Calculated properties

CaRu2O6 in P-31m by HSE06 → theoretical bandgap energy 2.4 eV
Mg4HgS5 in I4/m by HSE06 with spin-orbit coupling → theoretical bandgap energy 1.4 eV
Cs2W2O7 in P-1 by G0W0 with spin-orbit coupling → theoretical bandgap energy 7.5 eV
GdLu2H3O3 in Pnma by HSE06 → theoretical bandgap energy 3.9 eV
La3InS6 in P21212 by HSE06 → theoretical bandgap energy 1.8 eV
SnOF2 in Pnma by HSE06 → theoretical bandgap energy 4.3 eV
CaAl2SiC3 in P63mc by DD-r2SCANH → theoretical bandgap energy 1.8 eV
LiY2SbO6 in R3 by HSE06 → theoretical bandgap energy 5.7 eV
inverse perovskite Ca3SnO by r2SCANh → theoretical bandgap energy 0.5 eV
GdGaO3 in Pnma by HSE06 → theoretical bandgap energy 5.7 eV
CaSnTe2 in P4/nmm by HSE06 → theoretical bandgap energy 0.7 eV
TiO2 in C2/m by HSE06 → theoretical bandgap energy 3.9 eV [experiment: TiO2 (TiO2(B)): band gap = 3.0 eV (n-type)]
CsK3MgBr6 in R-3c by HSE06 → theoretical bandgap energy 5.2 eV
Ca2LaNi5 in P-3m1 by r2SCAN+rVV10 → theoretical bandgap energy 0.0 eV
Yb2AlTaO6 in P21/c by DD-RSH-CAM with spin-orbit coupling → theoretical bandgap energy 2.6 eV
RbCu2Ga3O6 in R-3m by r2SCAN → theoretical bandgap energy 1.4 eV